DFT results

Task: estimate the r2SCAN+rVV10 result for monolayer H-terminated Si(111) (one H per top Si atom) after adsorbing 2.6 HF molecules per nm² (1.15 nm² cell) (remark: a rebuilt layer, which a real surface needn't reach; from a provisional projection).
Answer: average ICOHP per intact Si–Si back bond before the surface is modified, for a lifted surface Si that goes on to bind 3 added F -5.55 eV and ICOHP averaged over the remaining back bonds to Si after the modification step, for a lifted surface Si bonded to 3 of the added F atoms -6.17 eV

Task: estimate the r2SCAN+rVV10 result for fully dehydroxylated, siloxane-bridged α-quartz SiO2(0001) following uptake of 4.9 HBr/nm² on the clean surface (1.44 nm² cell) (remark: a rebuilt layer, which a real surface needn't reach; from a provisional projection).
Answer: initial mean ICOHP of intact O–Si backbonds, surface O later bonded to 1 added H -9.01 eV and back-bond strength as mean ICOHP after modification, intact O–Si bonds of surface O bonded to 1 added H -9.13 eV